Relaxed structures from a DFT study of F on N's site at the threading screw (c-type) dislocation in GaN (P63mc)

They can include metastable forms and reference structures, such as a clean host or a free molecule. Learned potentials proposed many of the starting structures, and made any amorphous part.

The defect in the dipole's cell (FGa336N335, charge +1, net moment 1 μB), relaxed in r2SCAN:
672
Lattice="17.5781 -19.2567 2.5678 20.6375 19.2567 -2.5087 0 0 10.3674" pbc="T T T"
N 15.412 13.266 -1.357
N 16.974 10.525 -1.325
N 23.314 10.562 -1.315
N 24.902 13.323 -1.299
N 20.143 10.549 -1.242
N 18.563 13.303 -1.172
N 21.732 13.32 -1.159
N 23.308 16.088 -0.99
Ga 13.746 8.695 -0.901
Ga 26.52 8.726 -0.914
N 20.144 16.075 -0.935
Ga 15.359 11.429 -0.773
Ga 15.336 5.95 -0.654
Ga 24.904 6 -0.715
Ga 16.941 8.696 -0.675
Ga 23.324 8.731 -0.684
Ga 24.928 11.473 -0.744
Ga 20.132 8.717 -0.602
Ga 18.543 11.452 -0.607
Ga 21.735 11.468 -0.599
Ga 18.531 5.964 -0.514
Ga 21.719 5.982 -0.53
Ga 16.959 14.189 -0.541
Ga 23.332 14.218 -0.511
Ga 23.3 3.251 -0.375
Ga 20.143 14.206 -0.449
N 4.26 3.245 -0.252
Ga 16.938 3.215 -0.331
Ga 20.124 3.228 -0.291
Ga 18.556 16.949 -0.221
Ga 21.727 16.962 -0.218
Ga 12.192 0.462 0.016
Ga 15.37 0.467 -0.014
Ga 18.547 0.471 -0.004
Ga 21.713 0.487 -0.001
N 32.845 3.24 -0.006
N 7.502 3.235 0.058
N 9.267 0.389 0.23
Ga 2.648 2.29 0.231
Ga 23.371 -2.262 0.389
Ga 5.837 2.288 0.351
Ga 34.492 2.273 0.387
Ga 13.817 -2.287 0.473
N 31.225 5.942 0.45
N 9.053 5.956 0.507
N 28.291 -3.188 0.585
N 29.561 3.146 0.604
Ga 26.6 -2.254 0.656
Ga 31.314 2.278 0.666
N 10.618 8.71 0.711
N 29.654 8.719 0.71
Ga 24.976 -5.019 0.802
N 8.949 -3.152 0.766
N 10.74 3.219 0.809
Ga 32.89 5.028 0.836
N 29.799 -5.961 0.861
N 7.432 -5.932 0.906
Ga 12.239 -5.028 0.896
Ga 10.632 -2.246 0.93
Ga 9.053 2.387 0.872
Ga 7.396 5.034 0.875
N 28.058 5.95 0.886
N 12.218 5.951 0.979
N 26.485 8.724 1.043
Ga 10.649 -7.777 1.125
Ga 26.563 -7.785 1.103
N 13.788 8.703 1.055
Ga 28.149 -5.03 1.244
N 31.487 -3.265 1.204
N 24.882 5.965 1.24
Ga 8.984 7.781 1.161
N 15.39 11.439 1.181
N 24.9 11.492 1.211
N 5.822 -3.169 1.31
N 26.444 3.197 1.268
Ga 29.703 5.009 1.27
N 15.364 5.925 1.302
N 16.959 8.69 1.279
N 23.306 8.724 1.27
N 18.552 11.464 1.347
Ga 9.063 -4.99 1.351
N 13.791 3.142 1.437
Ga 10.58 5.027 1.396
N 18.54 5.938 1.441
N 21.715 5.952 1.424
N 20.132 8.709 1.352
N 21.724 11.481 1.354
N 16.976 14.22 1.414
N 23.312 14.25 1.444
Ga 7.479 -7.776 1.481
Ga 29.739 -7.802 1.481
Ga 28.114 7.796 1.514
N 20.14 14.235 1.505
N 34.568 -3.196 1.555
N 16.956 3.17 1.625
N 23.298 3.19 1.581
Ga 12.159 7.789 1.55
Ga 31.372 -5.099 1.74
Ga 29.858 -2.425 1.685
N 7.169 -0.374 1.658
F 27.553 0.496 1.742
N 20.129 3.186 1.664
Ga 13.754 10.537 1.672
Ga 26.524 10.561 1.697
N 18.547 16.99 1.734
N 21.719 17.001 1.737
Ga 5.882 -5.035 1.776
N 4.182 -0.393 1.804
Ga 28.074 2.37 1.761
Ga 26.506 5.079 1.766
Ga 15.341 7.785 1.849
Ga 24.922 7.819 1.822
Ga 7.402 -2.255 1.882
N 30.067 -0.506 1.854
N 1.061 -0.414 1.857
N 33.083 -0.428 1.894
N 36.149 -0.422 1.933
N 15.396 0.397 1.941
N 24.832 0.404 1.927
Ga 13.744 5.03 1.872
Ga 16.951 10.526 1.908
Ga 23.333 10.562 1.916
Ga 15.372 13.251 1.88
Ga 24.933 13.315 1.929
N 12.242 0.293 1.971
N 18.554 0.422 1.95
N 21.703 0.433 1.953
Ga 18.538 7.794 1.997
Ga 21.731 7.81 1.987
Ga 20.14 10.548 1.989
Ga 12.22 2.222 2.051
Ga 16.938 5.045 2.095
Ga 20.129 5.058 2.15
Ga 23.318 5.069 2.054
Ga 18.548 13.285 2.059
Ga 21.738 13.302 2.071
N 18.627 -16.018 2.25
Ga 4.262 -2.281 2.186
Ga 32.965 -2.329 2.204
Ga 24.887 2.316 2.235
N 2.635 2.353 2.188
Ga 23.33 16.055 2.238
N 15.422 -16.021 2.305
N 17.001 -2.339 2.271
N 20.185 -2.328 2.257
N 23.375 -2.328 2.347
Ga 8.807 0.345 2.305
Ga 15.365 2.289 2.313
N 34.48 2.334 2.349
N 5.815 2.382 2.301
Ga 20.136 16.04 2.293
N 13.827 -2.363 2.425
Ga 18.539 2.303 2.387
Ga 21.715 2.317 2.377
N 17.011 -13.286 2.497
N 20.219 -13.281 2.509
N 18.603 -5.075 2.481
N 21.798 -5.069 2.538
N 13.801 -13.287 2.64
N 18.61 -10.549 2.602
N 17.006 -7.816 2.623
N 20.208 -7.809 2.617
N 15.41 -5.085 2.575
N 26.589 -2.343 2.621
Ga 2.628 0.464 2.591
Ga 5.729 0.476 2.582
N 31.29 2.355 2.622
N 23.43 -13.284 2.693
N 15.404 -10.555 2.674
N 21.816 -10.544 2.686
Ga 13.831 -0.462 2.746
Ga 16.977 -0.456 2.692
Ga 20.127 -0.448 2.694
Ga 23.247 -0.439 2.719
Ga 34.596 0.437 2.719
Ga 31.568 0.458 2.662
Ga 37.71 0.454 2.677
Ga 17.039 -16.97 2.803
N 13.807 -7.824 2.783
N 23.408 -7.803 2.765
N 12.226 -5.097 2.849
N 24.994 -5.066 2.757
Ga 26.23 -0.515 2.847
N 8.968 2.272 2.828
N 7.426 5.066 2.829
N 32.859 5.065 2.792
N 12.196 -10.55 2.893
N 25.016 -10.546 2.926
N 10.675 -2.424 2.89
Ga 18.592 -3.208 2.973
Ga 21.765 -3.201 3.016
Ga 4.214 3.217 2.975
Ga 15.43 -14.222 3.118
Ga 18.617 -14.219 3.057
Ga 21.8 -14.218 3.147
N 10.606 -7.78 3.082
N 26.596 -7.798 3.06
Ga 15.429 -3.216 3.059
Ga 10.713 -0.538 3.103
N 9.031 7.775 3.119
Ga 17.019 -11.471 3.231
Ga 20.203 -11.465 3.239
Ga 17.016 -5.967 3.198
Ga 20.193 -5.958 3.183
N 28.178 -5.069 3.199
Ga 24.942 -3.203 3.201
Ga 32.909 3.187 3.222
N 29.649 5.005 3.225
Ga 15.427 -8.724 3.333
Ga 18.608 -8.716 3.254
Ga 21.79 -8.711 3.328
Ga 23.37 -5.954 3.323
N 9.009 -4.997 3.312
Ga 7.383 3.183 3.271
Ga 13.831 -11.47 3.374
Ga 23.385 -11.466 3.407
N 7.433 -7.762 3.439
N 29.781 -7.794 3.437
Ga 13.845 -5.982 3.373
Ga 12.295 -3.247 3.355
N 10.625 4.976 3.358
N 12.2 7.761 3.508
N 28.071 7.778 3.47
Ga 12.235 -8.714 3.555
Ga 24.968 -8.714 3.554
Ga 26.54 -5.965 3.646
N 29.871 -2.567 3.591
N 13.783 10.541 3.629
Ga 10.647 -11.478 3.658
Ga 10.652 -5.941 3.713
N 31.412 -5.095 3.696
N 5.846 -4.984 3.734
N 27.987 2.266 3.685
N 26.457 5.043 3.718
Ga 8.979 5.931 3.732
Ga 31.299 5.935 3.669
N 26.489 10.555 3.653
Ga 28.145 -3.263 3.803
N 7.43 -2.173 3.842
Ga 29.7 3.172 3.807
N 13.79 4.99 3.829
N 15.37 7.771 3.804
N 24.892 7.802 3.776
N 15.369 13.317 3.834
Ga 9.062 -8.703 3.882
Ga 28.145 -8.714 3.895
Ga 29.731 -0.692 3.875
N 18.546 7.785 3.949
N 21.719 7.798 3.94
Ga 10.569 8.706 3.939
Ga 29.704 8.709 3.937
N 16.96 10.544 3.862
N 20.136 10.556 3.943
N 23.312 10.562 3.87
N 24.899 13.323 3.885
Ga 9.078 -3.17 3.972
N 12.237 2.177 3.997
Ga 10.562 3.14 4.001
N 16.957 5.016 4.049
N 23.295 5.043 4.006
N 18.544 13.319 4.014
N 21.723 13.324 4.026
Ga 29.742 -5.972 4.083
Ga 7.479 -5.936 4.134
N 4.26 -2.233 4.142
N 20.129 5.031 4.103
Ga 28.116 5.954 4.114
N 32.961 -2.291 4.159
N 24.856 2.283 4.184
Ga 12.149 5.937 4.206
N 20.12 16.085 4.249
N 23.298 16.09 4.194
N 15.373 2.248 4.267
N 18.544 2.267 4.342
N 21.711 2.278 4.33
Ga 13.744 8.705 4.283
Ga 26.523 8.72 4.27
Ga 15.342 11.46 4.41
Ga 24.928 11.472 4.439
Ga 31.372 -3.316 4.491
Ga 5.901 -3.179 4.535
N 2.655 0.503 4.544
N 5.855 0.538 4.514
Ga 26.494 3.256 4.479
Ga 15.335 5.955 4.529
Ga 24.913 5.99 4.471
Ga 16.935 8.708 4.509
Ga 23.325 8.729 4.5
N 16.959 -0.493 4.646
N 20.131 -0.485 4.647
N 31.287 0.37 4.637
N 37.683 0.49 4.631
Ga 20.13 8.721 4.582
Ga 18.535 11.463 4.577
Ga 21.731 11.471 4.585
Ga 16.936 14.214 4.642
N 13.766 -0.512 4.702
N 23.278 -0.476 4.673
Ga 28.011 0.499 4.718
N 34.497 0.469 4.672
Ga 13.733 3.203 4.66
Ga 18.529 5.969 4.67
Ga 21.72 5.984 4.653
Ga 20.132 14.213 4.735
Ga 23.327 14.219 4.673
N 17.03 -16.917 4.761
Ga 34.527 -3.235 4.778
N 26.36 -0.443 4.751
Ga 23.304 3.255 4.806
N 18.585 -3.231 4.927
Ga 7.51 -0.404 4.898
N 4.257 3.246 4.932
Ga 16.938 3.217 4.852
Ga 20.123 3.232 4.893
N 18.614 -14.171 5.012
N 15.382 -3.238 5.014
N 21.786 -3.224 4.972
Ga 4.268 -0.45 5.039
Ga 18.527 16.958 4.967
Ga 21.714 16.964 4.965
N 15.416 -14.179 5.074
N 21.809 -14.161 5.1
N 20.204 -5.965 5.137
Ga 1.071 -0.462 5.089
Ga 32.885 -0.513 5.124
N 10.463 -0.409 5.083
N 17.009 -11.442 5.185
N 20.212 -11.435 5.192
N 18.608 -8.704 5.207
N 16.998 -5.972 5.151
N 24.996 -3.213 5.16
Ga 36.102 -0.481 5.169
Ga 12.191 0.462 5.2
Ga 15.368 0.468 5.17
Ga 18.54 0.473 5.181
Ga 21.696 0.49 5.187
Ga 24.815 0.547 5.171
N 7.5 3.236 5.242
N 32.811 3.19 5.183
N 13.806 -11.449 5.329
N 15.402 -8.71 5.286
N 21.814 -8.701 5.282
N 13.79 -5.97 5.329
N 23.412 -5.959 5.28
N 12.161 -3.213 5.318
N 23.414 -11.441 5.362
N 9.264 0.389 5.415
Ga 2.643 2.29 5.416
Ga 15.445 -16.054 5.531
Ga 18.621 -16.045 5.479
N 12.197 -8.711 5.511
N 25.017 -8.707 5.511
Ga 16.991 -2.287 5.5
Ga 20.171 -2.281 5.486
Ga 5.835 2.289 5.535
N 10.609 -11.475 5.613
N 26.616 -5.94 5.606
Ga 23.352 -2.264 5.57
Ga 34.472 2.257 5.571
N 31.236 5.957 5.627
Ga 17.022 -13.3 5.727
Ga 20.202 -13.292 5.739
N 10.588 -5.944 5.673
Ga 18.598 -5.039 5.711
Ga 13.815 -2.287 5.657
N 9.054 5.96 5.692
Ga 18.609 -10.545 5.833
N 9.019 -8.711 5.838
Ga 20.199 -7.79 5.848
Ga 15.417 -5.043 5.806
Ga 21.783 -5.032 5.769
N 28.229 -3.141 5.757
Ga 26.533 -2.253 5.835
Ga 31.269 2.191 5.827
N 29.611 3.204 5.756
Ga 13.842 -13.305 5.87
Ga 23.382 -13.297 5.92
Ga 15.425 -10.551 5.905
Ga 21.794 -10.541 5.917
N 28.194 -8.716 5.852
Ga 17.013 -7.796 5.855
N 10.62 8.72 5.896
N 29.657 8.72 5.894
Ga 13.829 -7.797 6.013
Ga 23.384 -7.786 5.996
N 29.776 -5.935 6.041
Ga 24.964 -5.02 5.991
N 8.947 -3.152 5.951
N 10.74 3.22 5.993
Ga 32.875 5.004 6.015
Ga 12.239 -10.552 6.119
N 7.43 -5.933 6.09
Ga 12.238 -5.029 6.08
Ga 10.63 -2.247 6.114
Ga 9.052 2.387 6.056
Ga 7.397 5.037 6.059
N 28.069 5.95 6.071
Ga 24.979 -10.547 6.155
N 12.218 5.954 6.162
N 13.788 8.71 6.238
N 26.486 8.723 6.225
Ga 10.648 -7.778 6.309
Ga 26.565 -7.774 6.291
Ga 8.986 7.787 6.344
Ga 28.143 -4.977 6.432
N 31.338 -3.138 6.442
N 26.482 3.172 6.429
Ga 29.726 5.019 6.45
N 24.895 5.955 6.425
N 15.383 11.463 6.363
N 24.901 11.491 6.395
Ga 9.062 -4.99 6.535
N 5.817 -3.169 6.494
N 15.364 5.928 6.485
N 16.957 8.697 6.462
N 20.132 8.709 6.535
N 23.309 8.72 6.453
N 18.551 11.468 6.53
N 21.725 11.479 6.537
N 13.793 3.143 6.621
Ga 10.581 5.029 6.579
N 18.541 5.939 6.624
N 21.719 5.951 6.607
N 16.979 14.233 6.595
N 23.314 14.249 6.627
Ga 7.478 -7.778 6.665
Ga 29.733 -7.781 6.662
N 34.515 -3.162 6.736
Ga 12.16 7.793 6.733
Ga 28.116 7.795 6.695
N 20.143 14.235 6.688
N 7.164 -0.374 6.842
N 28.358 0.395 6.766
N 16.959 3.17 6.809
N 20.137 3.184 6.848
N 23.317 3.187 6.764
Ga 31.317 -5.032 6.925
Ga 29.731 -2.167 6.861
Ga 28.156 2.351 6.866
Ga 26.524 5.058 6.939
Ga 13.755 10.545 6.856
Ga 26.525 10.56 6.88
N 18.568 16.995 6.919
N 21.728 17.001 6.919
Ga 5.879 -5.035 6.96
N 1.032 -0.41 7.042
N 4.171 -0.392 6.988
N 29.558 -0.205 7.017
Ga 15.341 7.788 7.032
Ga 24.927 7.812 7.004
Ga 7.399 -2.256 7.066
N 32.839 -0.36 7.101
N 36.071 -0.411 7.122
N 15.399 0.397 7.125
N 18.564 0.421 7.136
N 21.733 0.431 7.141
N 24.896 0.433 7.121
Ga 13.744 5.032 7.055
Ga 16.947 10.535 7.089
Ga 23.334 10.559 7.099
Ga 15.367 13.278 7.059
Ga 24.935 13.314 7.112
N 12.243 0.294 7.154
Ga 12.221 2.222 7.235
Ga 23.325 5.068 7.236
Ga 18.537 7.796 7.179
Ga 21.732 7.809 7.171
Ga 20.14 10.548 7.173
Ga 18.55 13.287 7.241
Ga 16.939 5.046 7.278
Ga 20.132 5.057 7.333
Ga 21.741 13.3 7.254
N 18.62 -16.021 7.434
Ga 4.256 -2.281 7.37
N 20.191 -2.327 7.441
Ga 32.916 -2.275 7.392
Ga 24.924 2.34 7.425
N 2.627 2.353 7.371
Ga 23.336 16.054 7.421
N 15.406 -16.033 7.488
N 17.004 -2.338 7.454
N 23.39 -2.321 7.53
Ga 8.804 0.343 7.488
Ga 15.367 2.29 7.497
N 34.443 2.347 7.528
N 5.81 2.381 7.484
Ga 20.149 16.039 7.477
N 13.828 -2.363 7.608
Ga 18.545 2.303 7.571
Ga 21.728 2.317 7.56
N 17.006 -13.291 7.682
N 20.218 -13.281 7.693
N 18.605 -5.074 7.665
N 21.804 -5.064 7.723
N 13.792 -13.303 7.826
N 18.609 -10.55 7.787
N 17.007 -7.818 7.808
N 20.21 -7.808 7.801
N 15.412 -5.085 7.759
N 26.602 -2.345 7.802
Ga 2.612 0.463 7.774
Ga 5.723 0.475 7.765
N 31.207 2.384 7.821
N 23.431 -13.28 7.878
N 15.402 -10.559 7.858
N 21.818 -10.542 7.871
N 25.003 -5.048 7.948
Ga 13.833 -0.461 7.93
Ga 16.983 -0.455 7.876
Ga 26.361 -0.497 7.926
Ga 20.144 -0.447 7.878
Ga 23.293 -0.435 7.91
Ga 34.485 0.45 7.879
Ga 37.669 0.455 7.856
Ga 17.028 -16.974 7.988
N 13.809 -7.823 7.966
N 23.413 -7.796 7.95
N 12.227 -5.097 8.032
Ga 31.292 0.485 7.987
N 8.966 2.271 8.011
N 7.424 5.064 8.012
N 32.844 5.065 7.97
N 12.2 -10.547 8.075
N 25.021 -10.535 8.111
N 10.676 -2.424 8.073
Ga 18.614 -14.22 8.241
N 26.611 -7.766 8.247
Ga 15.431 -3.215 8.242
Ga 18.597 -3.206 8.157
Ga 21.777 -3.195 8.2
Ga 4.209 3.215 8.158
Ga 15.424 -14.231 8.304
Ga 21.8 -14.216 8.331
N 10.607 -7.78 8.266
Ga 10.713 -0.538 8.285
N 9.031 7.773 8.302
Ga 17.017 -11.474 8.415
Ga 20.204 -11.465 8.423
Ga 18.61 -8.716 8.437
Ga 17.018 -5.967 8.381
Ga 20.197 -5.955 8.367
N 28.224 -4.984 8.395
Ga 24.968 -3.182 8.398
Ga 32.867 3.185 8.398
N 29.639 5.031 8.42
Ga 15.426 -8.727 8.516
Ga 21.794 -8.707 8.512
Ga 23.38 -5.946 8.508
N 9.01 -4.997 8.495
Ga 12.296 -3.246 8.538
Ga 7.38 3.182 8.454
N 10.625 4.974 8.541
Ga 13.828 -11.479 8.558
Ga 23.388 -11.461 8.591
N 7.434 -7.762 8.622
N 29.785 -7.772 8.62
Ga 13.847 -5.981 8.557
Ga 12.237 -8.712 8.739
Ga 24.98 -8.698 8.736
N 12.201 7.756 8.691
N 28.068 7.79 8.653
Ga 10.653 -11.474 8.841
Ga 26.573 -5.919 8.822
N 27.932 2.359 8.806
N 13.791 10.527 8.812
N 26.489 10.559 8.836
Ga 10.653 -5.941 8.897
N 5.848 -4.985 8.918
N 31.402 -5.026 8.872
N 29.932 -2.16 8.889
N 26.447 5.06 8.896
Ga 8.978 5.928 8.915
Ga 31.296 5.942 8.857
Ga 28.287 -3.16 8.999
N 7.433 -2.174 9.025
Ga 29.665 3.207 8.994
N 13.79 4.988 9.012
N 15.373 7.765 8.987
N 24.89 7.808 8.958
Ga 9.063 -8.703 9.065
Ga 28.152 -8.701 9.078
N 18.551 7.778 9.132
N 21.721 7.795 9.123
Ga 10.569 8.7 9.122
Ga 29.703 8.714 9.12
Ga 9.08 -3.171 9.155
N 12.237 2.177 9.181
Ga 10.561 3.139 9.184
N 16.958 5.013 9.233
N 23.294 5.041 9.19
Ga 7.48 -5.937 9.317
Ga 29.757 -5.95 9.272
N 4.264 -2.234 9.325
N 33.021 -2.239 9.338
N 20.13 5.027 9.286
Ga 28.105 5.971 9.296
N 24.857 2.288 9.376
Ga 12.149 5.933 9.39
N 15.373 2.247 9.451
N 18.545 2.265 9.525
N 21.711 2.275 9.512
Ga 31.394 -3.229 9.631
Ga 5.904 -3.18 9.718
N 2.666 0.505 9.724
N 5.86 0.538 9.697
Ga 28.033 0.647 9.659
Ga 26.466 3.294 9.68
N 16.963 -0.494 9.83
N 20.142 -0.484 9.83
N 34.573 0.509 9.825
N 37.712 0.498 9.807
Ga 13.733 3.201 9.844
N 17.011 -16.916 9.944
N 13.768 -0.512 9.885
N 23.308 -0.474 9.856
N 26.463 -0.408 9.856
N 31.486 0.537 9.913
Ga 34.55 -3.231 9.968
N 18.59 -3.23 10.111
Ga 7.513 -0.404 10.08
N 18.609 -14.173 10.195
N 15.385 -3.237 10.198
N 21.801 -3.22 10.156
Ga 4.274 -0.45 10.222
N 15.408 -14.182 10.258
N 21.806 -14.163 10.284
N 17 -5.971 10.335
N 20.208 -5.963 10.321
Ga 1.087 -0.462 10.27
Ga 33.026 -0.493 10.315
Ga 36.142 -0.471 10.344
N 10.465 -0.409 10.265
Ga 29.925 -0.448 10.283
Ga 24.874 0.524 10.33
N 17.007 -11.444 10.368
N 20.211 -11.435 10.376
N 18.608 -8.704 10.39
N 25.034 -3.193 10.359
N 13.803 -11.451 10.512
N 23.413 -11.443 10.545
N 15.402 -8.711 10.47
N 21.815 -8.699 10.466
N 13.792 -5.97 10.513
N 23.419 -5.954 10.464
N 12.162 -3.212 10.501
Ga 15.424 -16.059 10.716
Ga 18.611 -16.049 10.662
N 12.197 -8.71 10.695
N 25.017 -8.709 10.692
Ga 16.994 -2.287 10.683
Ga 20.179 -2.281 10.668
N 10.608 -11.47 10.799
N 26.623 -5.95 10.78
Ga 17.017 -13.303 10.91
Ga 20.199 -13.294 10.922
N 10.589 -5.943 10.856
Ga 18.601 -5.039 10.894
Ga 13.833 -13.309 11.05
Ga 18.608 -10.546 11.017
N 9.02 -8.707 11.021
N 28.196 -8.722 11.035
Ga 17.014 -7.796 11.038
Ga 20.199 -7.789 11.031
Ga 15.418 -5.043 10.989
Ga 21.788 -5.03 10.951
Ga 23.38 -13.298 11.103
Ga 15.423 -10.552 11.087
Ga 21.793 -10.541 11.1
Ga 13.829 -7.797 11.197
Ga 23.387 -7.785 11.178
Ga 12.239 -10.551 11.303
Ga 24.978 -10.551 11.337
